{"formula": "TaW6", "sg": "I4/mmm, no. 139", "case": "(001) in-plane biaxial strain of +1.5%", "xc": "GGA-PBE", "atomic volume [Å³/atom]": 16.7}
{"formula": "TiMoGe2", "sg": "P-6m2", "case": "+1.6% biaxial strain in the (0001) plane", "xc": "r²SCAN", "atomic volume [Å³/atom]": 16.1}